Calculated properties

reaction MoH2Cp2* + O* → MoH2(cyclo[CCHCHCHCH])(Cp)* + OH* on Mo(111) by RPBE//rev-vdW-DF2 → activation barrier with respect to the separately adsorbed reactants 0.65 eV